Simulation summary

We ran HSE06 on r2SCAN geometries on an O atom (bonded to 4 Zn; 3.08 Å from the defect) at an O vacancy (charge 0; the missing O was bonded to 1 Ga and 3 Zn; nearest metals Zn at 1.5 Å, Zn at 1.6 Å, Zn at 1.6 Å, Ga at 2.6 Å and Zn at 3.2 Å) in amorphous oxide of Ga and Zn in the atomic ratio 1:5 (remark: such values missed their lab check; a learned potential made the glass) and found that its oxygen-17 quadrupolar coupling C_Q is -1.98 MHz.

When an O atom (bonded to 2 Ga and 1 Zn; 2.71 Å from the defect) at interstitial H (charge +1; as a hydroxyl; nearest metals Ga at 2.3 Å, Ga at 2.4 Å, Ga at 2.6 Å, Ga at 3.3 Å and Ga at 3.3 Å) in amorphous Ga-Zn oxide (Ga:Zn = 2:1) is calculated with LAK on r2SCAN geometries (remark: such values missed their lab check; a learned potential made the glass; the sign means little, as η is near 1), the oxygen-17 quadrupolar coupling C_Q is -3.87 MHz.

We ran LAK on r2SCAN geometries on an O atom (bonded to 3 Ga; 2.76 Å from the defect) at interstitial H (charge -1; as H on metal; nearest metals In at 1.8 Å, In at 2.1 Å, In at 3.1 Å, Ga at 3.3 Å and Ga at 3.3 Å) in amorphous oxide of In and Ga in the atomic ratio 1:1 (remark: such values missed their lab check; a learned potential made the glass; usually not the lowest form at this charge; includes a lasting rearrangement of the glass) and found that its oxygen-17 quadrupolar coupling C_Q is 5.63 MHz.

When an O atom (bonded to 4 In; 2.68 Å from the defect) at interstitial H (charge -1; as H on metal; nearest metals In at 1.8 Å, In at 1.9 Å, In at 3.0 Å, In at 3.1 Å and In at 3.1 Å) in amorphous oxide of In and Ga in the atomic ratio 3:1 is calculated with LAK on r2SCAN geometries (remark: such values missed their lab check; a learned potential made the glass; usually not the lowest form at this charge), the oxygen-17 quadrupolar coupling C_Q is 2.60 MHz.

We ran r2SCAN on an O atom (bonded to 2 In and 2 Zn; 2.86 Å from the defect) at an O vacancy holding two H (charge 0; as two H on metals; the missing O was bonded to 2 In and 2 Zn; nearest metals In at 2.1 Å, Zn at 2.2 Å, Zn at 2.4 Å, In at 2.8 Å and Zn at 3.0 Å) in amorphous oxide of In and Zn in the atomic ratio 1:2 (remark: such values missed their lab check; a learned potential made the glass; includes a lasting rearrangement of the glass; the sign means little, as η is near 1) and found that its oxygen-17 quadrupolar coupling C_Q is 1.92 MHz and its asymmetry η$_{Q}$ of the quadrupole coupling tensor is 0.90.

We ran LAK on r2SCAN geometries on an O atom (bonded to 3 In and 1 Zn at 2.01 to 2.22 Å) in non-crystalline In–Ga–Zn oxide with [In]:[Ga]:[Zn] = 5:1:6 (quenched sample no. 7, free of defects) (remark: such values missed their lab check; a learned potential made the glass) and found that its oxygen-17 quadrupolar coupling C_Q is 1.50 MHz.

We ran LAK on r2SCAN geometries on an O atom (bonded to 4 In; to 3 In without the defect; 3.46 Å from the defect) at interstitial H (charge +1; as a hydroxyl; nearest metals Zn at 2.5 Å, Zn at 2.6 Å, Zn at 2.6 Å, In at 2.6 Å and In at 2.8 Å) in amorphous oxide of In and Zn in the atomic ratio 1:1 (remark: such values missed their lab check; a learned potential made the glass) and found that its oxygen-17 quadrupolar coupling C_Q is -2.37 MHz.

We ran r2SCAN with semicore states on an O atom (bonded to 1 In and 2 Ga at 1.82 to 2.07 Å) in amorphous oxide of In and Ga in the atomic ratio 1:2 (quenched sample no. 6, free of defects) (remark: such values missed their lab check; a learned potential made the glass) and found that its oxygen-17 quadrupolar coupling C_Q is 5.08 MHz.

When an O atom (bonded to 3 In and 1 Zn; 2.64 Å from the defect) at an O vacancy holding one H (charge +1; as H on metal; the missing O was bonded to 4 In; nearest metals In at 1.9 Å, In at 2.1 Å, In at 2.4 Å, In at 2.6 Å and In at 3.3 Å) in amorphous In-Zn oxide (In:Zn = 2:1) is calculated with LAK on r2SCAN geometries (remark: such values missed their lab check; a learned potential made the glass), the oxygen-17 quadrupolar coupling C_Q is 4.67 MHz.

When an O atom (bonded to 1 Ga and 2 Zn; 2.82 Å from the defect) at interstitial H (charge +1; as a hydroxyl; nearest metals Zn at 2.4 Å, Zn at 2.4 Å, Zn at 2.4 Å, Zn at 2.6 Å and In at 2.7 Å) in non-crystalline In–Ga–Zn oxide with [In]:[Ga]:[Zn] = 1:1:4 is calculated with HSE06 on r2SCAN geometries (remark: such values missed their lab check; a learned potential made the glass; includes a lasting rearrangement of the glass), the oxygen-17 quadrupolar coupling C_Q is 4.96 MHz.

When an O atom (of a hydroxyl; neighbours Zn at 1.96 Å (which has 4 O), Zn at 2.00 Å (4 O), Zn at 2.21 Å (4 O); H at 0.979 Å; 0.98 Å from the defect) at interstitial H (charge +1; as a hydroxyl; nearest metals Zn at 2.4 Å, Zn at 2.4 Å, Zn at 2.6 Å, Ga at 2.8 Å and Zn at 2.8 Å) in non-crystalline In–Ga–Zn oxide with [In]:[Ga]:[Zn] = 1:3:6 is calculated with r2SCAN (remark: such values missed their lab check; a learned potential made the glass; includes a lasting rearrangement of the glass), the oxygen-17 quadrupolar coupling C_Q is -5.21 MHz and the asymmetry η$_{Q}$ of the quadrupole coupling tensor is 0.49.

We ran HSE06 on r2SCAN geometries on an O atom (bonded to 3 Ga; 3.05 Å from the defect) at interstitial H (charge +1; as a hydroxyl; nearest metals Ga at 2.3 Å, Ga at 2.3 Å, Ga at 2.5 Å, Ga at 3.3 Å and Ga at 3.3 Å) in amorphous oxide of Ga and Zn in the atomic ratio 5:1 (remark: such values missed their lab check; a learned potential made the glass) and found that its oxygen-17 quadrupolar coupling C_Q is 4.98 MHz.

We ran r2SCAN on an O atom (bonded to 1 In and 2 Ga; 3.86 Å from the defect) at an O vacancy holding two H (charge +2; as one H on metal and a hydroxyl; the missing O was bonded to 1 In and 2 Ga; nearest metals Ga at 1.8 Å, Ga at 2.0 Å, In at 2.6 Å, In at 3.3 Å and In at 3.3 Å) in amorphous oxide of In and Ga in the atomic ratio 2:1 (remark: such values missed their lab check; a learned potential made the glass; includes a lasting rearrangement of the glass) and found that its oxygen-17 quadrupolar coupling C_Q is 5.69 MHz and its asymmetry η$_{Q}$ of the quadrupole coupling tensor is 0.48.

We ran HSE06 on r2SCAN geometries on an O atom (bonded to 2 In and 2 Ga; 3.94 Å from the defect) at an O vacancy with one H 2.1 Å away (charge -1; as H on metal; the missing O was bonded to 2 Ga and 1 Zn; the metals nearest to the vacant site are Ga at 1.4 Å, Ga at 1.4 Å, Zn at 2.1 Å, In at 3.1 Å and Zn at 3.1 Å) in non-crystalline In–Ga–Zn oxide with [In]:[Ga]:[Zn] = 1:1:2 (remark: such values missed their lab check; a learned potential made the glass; metals trap two of the electrons, and in HSE06 such forms are almost never as stable as charge +1) and found that its oxygen-17 quadrupolar coupling C_Q is 4.21 MHz.

When an O atom (of a hydroxyl; neighbours Ga at 1.86 Å (which has 4 O), Zn at 1.97 Å (4 O); H at 0.986 Å; 0.99 Å from the defect) at interstitial H (charge +1; as a hydroxyl; nearest metals Ga at 2.4 Å, Zn at 2.4 Å, Ga at 2.7 Å, Ga at 2.7 Å and Zn at 2.9 Å) in amorphous Ga-Zn oxide (Ga:Zn = 1:1) is calculated with LAK on r2SCAN geometries (remark: such values missed their lab check; a learned potential made the glass; includes a lasting rearrangement of the glass), the oxygen-17 quadrupolar coupling C_Q is 7.02 MHz and the asymmetry η$_{Q}$ of the quadrupole coupling tensor is 0.63.

We ran r2SCAN on an O atom (bonded to 1 In and 2 Ga; 3.88 Å from the defect) at interstitial H (charge +1; as a hydroxyl; nearest metals Ga at 2.4 Å, Ga at 2.5 Å, In at 2.5 Å, Ga at 2.7 Å and Ga at 3.3 Å) in amorphous In-Ga oxide (In:Ga = 1:5) (remark: such values missed their lab check; a learned potential made the glass) and found that its oxygen-17 quadrupolar coupling C_Q is 4.29 MHz and its asymmetry η$_{Q}$ of the quadrupole coupling tensor is 0.75.

When an O atom (bonded to 1 In, 1 Ga and 1 Zn; 1.52 Å from the defect) at interstitial H (charge -1; as a hydroxyl; nearest metals Ga at 2.3 Å, Zn at 2.6 Å, Ga at 2.6 Å, In at 2.8 Å and In at 2.8 Å) in non-crystalline In–Ga–Zn oxide with [In]:[Ga]:[Zn] = 2:1:3 is calculated with LAK on r2SCAN geometries (remark: such values missed their lab check; a learned potential made the glass; metals trap two of the electrons, and in HSE06 such forms are almost never as stable as charge +1; includes a lasting rearrangement of the glass), the oxygen-17 quadrupolar coupling C_Q is 2.51 MHz.

When an O atom (bonded to 2 In and 2 Ga at 1.99 to 2.32 Å) in non-crystalline In–Ga–Zn oxide with [In]:[Ga]:[Zn] = 3:1:1 (quenched sample no. 8, free of defects) is calculated with LAK on r2SCAN geometries (remark: such values missed their lab check; a learned potential made the glass), the oxygen-17 quadrupolar coupling C_Q is -2.36 MHz.

We ran LAK on r2SCAN geometries on an O atom (bonded to 3 Ga; 3.50 Å from the defect) at interstitial H (charge +1; as a hydroxyl; nearest metals Ga at 2.4 Å, Ga at 2.8 Å, Ga at 2.8 Å, Zn at 2.8 Å and Ga at 2.9 Å) in non-crystalline In–Ga–Zn oxide with [In]:[Ga]:[Zn] = 1:2:1 (remark: such values missed their lab check; a learned potential made the glass; includes a lasting rearrangement of the glass) and found that its oxygen-17 quadrupolar coupling C_Q is 4.25 MHz.

We ran LAK on r2SCAN geometries on an O atom (bonded to 2 Ga and 1 Zn; 3.05 Å from the defect) at an O vacancy holding one H (charge -1; as H on metal; the missing O was bonded to 1 In, 2 Ga and 1 Zn; nearest metals Zn at 2.1 Å, In at 2.2 Å, Ga at 2.2 Å, Ga at 2.8 Å and Zn at 3.1 Å) in non-crystalline In–Ga–Zn oxide with [In]:[Ga]:[Zn] = 1:4:1 (remark: such values missed their lab check; a learned potential made the glass; it may ionize in a larger cell; metals trap two of the electrons, and in HSE06 such forms are almost never as stable as charge +1) and found that its oxygen-17 quadrupolar coupling C_Q is 5.29 MHz.

We ran LAK on r2SCAN geometries on an O atom (bonded to 3 In; 3.78 Å from the defect) at interstitial H (charge +1; as a hydroxyl; nearest metals In at 2.4 Å, In at 2.6 Å, Zn at 2.8 Å, In at 2.8 Å and In at 2.8 Å) in amorphous oxide of In and Zn in the atomic ratio 5:1 (remark: such values missed their lab check; a learned potential made the glass) and found that its oxygen-17 quadrupolar coupling C_Q is 4.85 MHz.

When an O atom (bonded to 3 In; 2.74 Å from the defect) at an O vacancy holding two H (charge 0; as two H on metals; the missing O was bonded to 2 In and 2 Ga; nearest metals Ga at 1.6 Å, Ga at 1.9 Å, In at 2.9 Å, In at 3.4 Å and In at 3.5 Å) in non-crystalline In–Ga–Zn oxide with [In]:[Ga]:[Zn] = 3:2:1 is calculated with r2SCAN (remark: such values missed their lab check; a learned potential made the glass; includes a lasting rearrangement of the glass), the oxygen-17 quadrupolar coupling C_Q is 6.20 MHz and the asymmetry η$_{Q}$ of the quadrupole coupling tensor is 0.15.

When an O atom (bonded to 4 In; 3.41 Å from the defect) at an O vacancy (charge +2; the missing O was bonded to 3 In; nearest metals In at 2.2 Å, In at 2.4 Å, In at 2.6 Å, In at 3.0 Å and In at 3.4 Å) in In$_{2}$O$_{3}$ in the amorphous phase is calculated with HSE06 on r2SCAN geometries (remark: such values missed their lab check; a learned potential made the glass), the oxygen-17 quadrupolar coupling C_Q is -2.56 MHz.

We ran LAK on r2SCAN geometries on an O atom (of a hydroxyl; neighbours Zn at 1.99 Å (which has 4 O), Zn at 2.04 Å (4 O), Zn at 2.16 Å (5 O); H at 1.024 Å; 1.02 Å from the defect) at interstitial H (charge +1; as a hydroxyl; nearest metals Zn at 2.2 Å, Zn at 2.4 Å, Zn at 2.5 Å, Zn at 2.6 Å and Zn at 3.0 Å) in amorphous oxide of In and Zn in the atomic ratio 1:5 (remark: such values missed their lab check; a learned potential made the glass; includes a lasting rearrangement of the glass; the sign means little, as η is near 1) and found that its oxygen-17 quadrupolar coupling C_Q is -2.94 MHz and its asymmetry η$_{Q}$ of the quadrupole coupling tensor is 0.88.